| Crystal | Space group | System | Functional | Remark | Result |
|---|---|---|---|---|---|
| gaseous InMe2(nBu) | - | name: butyldimethylindium | ωB97M-V//ωB97X-D3(BJ) | - | proportion of In 5p character in the extra electron's orbital in the optimised anion structure 58 %; proportion of In 5s character in the extra electron's orbital in the optimised anion structure 17 %; proportion of C 2p character in the extra electron's orbital in the optimised anion structure 10 %; proportion of H 1s character in the extra electron's orbital in the optimised anion structure 5 %; excess-electron orbital weight outside the occupied free-atom shells (relaxed anion) 6 %; r.m.s. radius of the attached electron's orbital in the geometry-optimised anion 2.4 Å |
| GaN (wurtzite), Gd content 50% of cation sites | - | stress-free, Ga$_{24}$Gd$_{24}$N$_{48}$ SQS supercell, one configuration, monodomain | r2SCAN | not checked against measurements | elastic stiffness coefficient c11 (Voigt notation) 154 GPa; elastic stiffness coefficient c12 (Voigt notation) 101 GPa; elastic stiffness coefficient c13 (Voigt notation) 110 GPa; elastic stiffness coefficient c33 (Voigt notation) 169 GPa; elastic stiffness coefficient c44 (Voigt notation) 56 GPa |
| gaseous CH2SiH3 | - | name: silylmethyl radical | ωB97M-V//ωB97X-D3(BJ) | - | adiabatic electron affinity 1.02 eV |
| SrF$_{2}$(111) | - | reaction Sr* + 2 F* + CH3OH(g) → Sr vacancy + SrF(OCH3)(g) + HF(g) at a top Sr atom (originally bonded to 7 F), 1.29 nm² surface cell | r²SCAN+rVV10 | this method missed its lab check on which materials etch | energy of the overall reaction per atom removed 7.51 eV |
| a free-standing (100) film of 8 cation layers cut from tetragonal (P42/nmc) Hf0.5Zr0.5O2 | - | indexed on a 3.6 × 3.6 × 5.2 Å cell, Hf and Zr in alternate planes, with 3 H2O taken up on each face per 37 Å² cell | r²SCAN+rVV10 | this method missed its lab check; it may have no barrier to the lower form; only metastable | γ$_{surf}$ (mean of both faces, relative to the crystal and free H2O at 0 K) -0.16 J m-2 |
| non-crystalline InGaZnO$_{4}$ | - | In atom (with a share of the trapped electrons; neighbours O at 2.11, 2.13, 2.27 and 2.56 Å; nearest metal In at 2.94 Å; 3.6 Å from the defect) at interstitial H (charge -1; as a hydroxyl; nearest metals Zn at 2.2 Å, Ga at 2.2 Å, Ga at 2.6 Å, Zn at 2.8 Å and In at 3.1 Å) | LAK on r²SCAN geometries | such values missed their lab check, which had only other elements; a learned potential made the glass; metals trap two of the electrons, and in HSE06 such forms are almost never as stable as charge +1; includes a lasting rearrangement of the glass | nuclear quadrupole interaction constant C_Q(¹¹⁵In) 325 MHz; quadrupolar asymmetry parameter η$_{Q}$ 0.45 |
| supported Ir cluster of 3 atoms on α-SiO$_{2}$(101) (cristobalite) with 4.9 single SiOH/nm² | - | most stable of the structures adsorbed flat | r²SCAN+rVV10 | may include a change of the surface itself | d$_{min}$(Ir-Ir) in the cluster 2.34 Å; nearest-neighbor distance to a surface O atom 2.18 Å; cluster charge by Bader (QTAIM) partitioning 0.00 e; net Hirshfeld spin moment of the cluster 2.9 μ_B; adhesion energy relative to the free cluster frozen in its supported geometry (positive = bound) 2.07 eV |
| SiCl(CH$_{3}$)$_{3}$/Ru(0001) | - | - | r²SCAN+rVV10//rev-vdW-DF2 | the same calculation in rev-vdW-DF2 missed its lab check on binding energies | harmonic ΔG$_{ads}$ at 200 °C, 10 Pa 0.30 eV; harmonic ΔG$_{ads}$ at 300 °C, 10 Pa 0.54 eV; harmonic ΔG$_{ads}$ at 400 °C, 10 Pa 0.77 eV |
| NbAs | I4$_{1}$md, tetragonal | freestanding 1.77-nm-thick (001)-oriented thin film, asymmetric slab of 12 atomic layers, ordered N adlayer (8.3 atoms/nm²) on the Nb-terminated top surface | r2SCAN | - | optimized spacing between layers 1 and 2, counted from the top surface 1.213 Å; optimized spacing between layers 2 and 3, counted from the top surface 1.921 Å; optimized spacing between layers 3 and 4, counted from the top surface 0.979 Å |
| Ir | Fm$\bar{3}$m, cubic | Br diffusing interstitially | r²SCAN+rVV10 + harmonic transition-state theory on rescaled r²SCAN geometries and vibrations | not checked against measurements; the small cell strains the interstitial, raising its energy; the small cell strains the saddle, raising its energy; most of the impurity would be trapped at vacancies, so a measured diffusivity would be lower | log₁₀[D(100 °C)/(m² s⁻¹)] -24.4; log₁₀[D(400 °C)/(m² s⁻¹)] -16.1; log₁₀[D(800 °C)/(m² s⁻¹)] -12.3; activation energy for diffusion from the Arrhenius slope at 400 °C 1.37 eV; log₁₀ of the diffusivity prefactor in m²/s at 400 °C -5.9 |
| amorphous 1:3:6 indium-gallium-zinc oxide | - | Ga atom (with a share of the trapped electrons; neighbours O at 1.79, 1.85, 1.87 and 1.93 Å; nearest metal In at 3.05 Å; 2.28 Å from the defect) at an O vacancy (charge 0; the missing O was bonded to 2 In, 1 Ga and 1 Zn; nearest metals Zn at 1.8 Å, In at 1.8 Å, Ga at 2.3 Å, In at 2.6 Å and Zn at 3.3 Å) | r2SCAN | not checked against measurements; a learned potential made the glass; it may ionize in a larger cell; with the core hole its sign may differ | Ga 1s XPS binding energy shift (initial-state approximation) referenced to the mean of all Ga sites in the defect-free film -0.09 eV; initial-state chemical shift of the Ga 1s XPS binding energy from the same atom's defect-free value 0.32 eV |
| W in place of one Rh atom 1.8 Å below the Rh(100) surface | - | - | r²SCAN+rVV10 on rescaled rev-vdW-DF2 geometries | the same calculation in rev-vdW-DF2 missed its lab check on pure metals | formation energy of substitutional W on the Rh site (referenced to the elemental solids) -1.39 eV; energy change on moving the impurity to this site from an equivalent site 3.7 Å below the surface -0.56 eV |